Simulation summary

- alpha-Al₂O₃, zirconium–zirconium defect pair (Zr_Al–Zr_Al), charge -1, spin 1/2, about Ci symmetry, nucleus: Al with 6 O at 1.82 to 1.99 Å, 3.24 Å from the atom with the most spin, mean of 2 alike: r2SCAN on HSE06 geometries quadrupole coupling eQVzz/h of ²⁷Al -4.10 MHz, net spin on the atom (in its Voronoi cell) 0.005 electrons